Simulation summary

According to HSE06, W on Ga's site in β-Ga2O3 (C2/m) (charge 0, spin 3/2, on the Ga site with 6 O at a mean 2.00 Å, about Cs symmetry) has a total spin population on the Ga atoms of 0.09 electrons, a total spin population on the O atoms of 0.61 electrons and a total spin population on the W atoms of 2.30 electrons.